With PBEsol, we obtain for the (100) LaSi2NbO8 surface (I-4m2) (6.9 Å film) a surface energy per unit area of 0.48 J/m^2. With r2SCAN, we obtain for neutral hydrogen at an interstitial site in LiC (Immm) (under -1.2% of biaxial strain in the (001) plane, 32-atom cell) a total spin magnetic moment of the cell of 1 μ_B and a maximum site-projected spin moment of 0.153 μ_B. With PBE+D3(BJ), we obtain for a sheet of alpha-SnO (P4/nmm) (3 layers) a computed direct gap Eg,dir of 1.939 eV. In the lab, bulk SnO (P4/nmm) shows a smallest direct gap of 2.5 eV. With MACE-MPA-0 (machine-learned potential), we obtain for Mg3CuO4 (Pm-3m) a volume per atom of 9.6 Å³/atom. With r2SCAN, we obtain for MnS2 (P-1) a hole effective mass mh* harmonically averaged over directions of 1.251 m_e. Calculations on ordered Sn0.25Si0.75 (R3m) with PBEsol yield a unit-cell parameter a of 4.034 angstrom and a unit-cell edge length c of 19.86 angstrom. With PET-OMAD-S (machine-learned potential), we obtain for the (100) YSc2InN4 surface (I-4m2) (7.0 Å film) a surface energy per unit area of 1.05 J/m^2. Calculations on phosphorus on the sulfur site in NaCrS2 (R-3m) (under -3% of biaxial strain in the (0001) plane, 1 in 14) with WC (remark: doubtful: it includes the strain energy of another functional's geometry) yield an energy of substitution of 2.06 eV.